Calculated properties

* Pb7S4Se3 (R-3m): DFT (PBE) (remark: without LO-TO splitting) highest zone-center phonon 218 cm⁻¹